the aqueous cleavage of the Si-O bond of Si(CH3)2-O in the ring Si(CH3)2O(SiH2O) (a cluster model of a low-k organosilicate) by water (helped by H3PO4) (3 further explicit waters, etchant at 1 mol/L, associative path) was studied in r2SCAN-D4/SMD//B3LYP-D4 (remark: this method missed its lab check; the change with temperature is unreliable), where its log10 of the Eyring rate per bond in s⁻¹ (80 °C, 1 mol/L of etchant) equals 5.2 and its log10 of the Eyring rate per bond in s⁻¹ (160 °C, 1 mol/L of etchant) equals 4.8.

aqueous-phase OH⁻ attack cleaving the Zr–N linkage of the ZrF3-NH2 cluster representing an oxidized zirconium nitride surface (3 additional explicit water molecules, 1 M etchant, hydrolysis) was studied in ωB97M-V/C-PCM//B3LYP-D4 (remark: this method missed its lab check; the change with temperature is unreliable; the metal has fewer neighbors than in many solids, so may react far more easily than its film; the metal may hold too few waters; ωB97M-V's barriers on metals are below measured ones), where its log10 of the Eyring rate per bond in s⁻¹ (80 °C, 1 mol/L of etchant) equals 3.9.

Si-C bond breaking by aqueous F⁻ etchant on SiC or SiCO (both represented by the SiF3-CH2CH2SiH3 cluster) (explicit solvation by 3 further H2O, 1 mol dm⁻³ etchant, by an associative mechanism) was studied in LC-ωPBE-D3(BJ)/SMD//B3LYP-D4 (remark: this method missed its lab check; the change with temperature is unreliable), where its log10 of the Eyring rate per bond in s⁻¹ (80 °C, 1 mol/L of etchant) equals -7.7.

the aqueous cleavage of the Si-O bond of Si(OSi(OH)3)2F-OSi(OH)3 (a cluster model of SiO2) by OH⁻ (explicit solvation by 3 further H2O, 1 mol dm⁻³ etchant, by an associative mechanism) was studied in LC-ωPBE-D3(BJ)/SMD//B3LYP-D4 (remark: this method missed its lab check; the change with temperature is unreliable; rough, as its top isn't a saddle), where its log10 of the Eyring rate per bond in s⁻¹ (80 °C, 1 mol/L of etchant) equals 4.3.

W-O bond breaking by HF(aq) in WO3 modeled as a WO2(OH)-OWO2OH cluster (with 3 extra explicit water molecules and 1 M etchant, route where the new group first attaches to the metal) was studied in DLPNO-CCSD(T)/CBS//B3LYP-D4 plus ωB97M-V/SMD solvation (remark: this method missed its lab check; the metal has fewer neighbors than in many solids, so may react far more easily than its film; the metal may hold too few waters; ωB97M-V's barriers on metals are below measured ones; forms with a further bridge, which can be much lower, were left out), where its log10 of the Eyring rate per bond in s⁻¹ (25 °C, 1 mol/L of etchant) equals 1.7.

the aqueous cleavage of the Si-O bond of Si(OH)2-O in the ring Si(OH)2O(SiH2O)2 (a cluster model of strained SiO2) by HO2⁻ (keeping its O-O bond) (explicit solvation by 3 further H2O, 1 mol dm⁻³ etchant, by an associative mechanism) was studied in LC-ωPBE-D3(BJ)/SMD//B3LYP-D4 (remark: this method missed its lab check; the change with temperature is unreliable), where its log10 of the Eyring rate per bond in s⁻¹ (80 °C, 1 mol/L of etchant) equals 4.2.

the aqueous cleavage of the Si-N bond of SiF2-NH in the ring SiF2NH(SiH2NH) (a cluster model of silicon nitride) by water (3 further explicit waters, in pure water, associative path) was studied in DLPNO-CCSD(T)/CBS//B3LYP-D4 plus ωB97M-V/SMD solvation (remark: this method missed its lab check; the change with temperature is unreliable; ωB97M-V's Si-N barriers are far below those from measured etch rates), where its log10 of the Eyring rate per bond in s⁻¹ (80 °C, in pure water) equals 6.1 and its log10 of the Eyring rate per bond in s⁻¹ (160 °C, in pure water) equals 5.7.

Within ωB97M-V/C-PCM//B3LYP-D4, Si–O bond cleavage in SiF3-OSiH3 (a cluster model of SiO2) by HF2⁻ in aqueous solution (explicit solvation by 3 further H2O, 1 mol dm⁻³ etchant, by an associative mechanism) (remark: this method missed its lab check; the change with temperature is unreliable) is found to have a log10 of the Eyring rate per bond in s⁻¹ (80 °C, 1 mol/L of etchant) of 7.8.